Task: estimate the HSE06 hybrid DFT result for C on O's site next to Ca on Zr's site in monoclinic ZrO2 (P21/c) (remark: the host may rearrange around C_O–Ca_Zr(+2); the host may rearrange around C_O(+4)).
Answer: binding energy (C_O⁴⁺ + Ca_Zr²⁻ → (C_O-Ca_Zr)²⁺, energy released on pairing) 2.38 eV

Q: What does HSE06 hybrid DFT give for a random alloy of Sn0.242Zr0.758Se2 (P-3m1)?
A: The calculated E_gap with SO coupling is 0.72 eV.

Task: estimate the r2SCAN meta-GGA result for the (001) surface of La3Mn4Sn4 (Immm) (terminated by half a layer of LaSn2 over La).
Answer: local magnetic moment of the topmost Mn atoms 4.12 μB

Task: estimate the r2SCAN meta-GGA result for the (100) surface of CsCl-type SmZn (terminated by Zn over Sm).
Answer: work function 4.2 eV

Q: What does r2SCAN+rVV10 give for the (0001) surface of La8IrSe4S3 (R-3m) (terminated by half a layer of Se over 4 La)?
A: The work function is 4.2 eV.

Q: What does r2SCAN meta-GGA give for the (101) surface of MoSi2-type Au2Al (terminated by half a layer of Al over Au)?
A: The mean in-plane tensile surface stress is 0.5 N/m.

Task: estimate the r2SCAN+rVV10 with HSE06 band edges result for the point defect Fe_Mg in MgHgCd2Se4 (I-42m).
Answer: N_unpaired (q = +1) 5 and N_unpaired (q = 0) 4

Task: estimate the r2SCAN+rVV10 with HSE06 band edges result for interstitial Pr in PrOBr (P4/nmm) (in the growth that favours it most).
Answer: charge-state +3 formation energy (EF at the VB maximum) -4.15 eV, charge-state +2 formation energy (EF at the VB maximum) -1.40 eV, charge-state +1 formation energy (EF at the VB maximum) 1.97 eV, charge-state 0 formation energy (EF at the VB maximum) 5.91 eV, charge-state -1 formation energy (EF at the VB maximum) 10.67 eV and charge-state -2 formation energy (EF at the VB maximum) 16.01 eV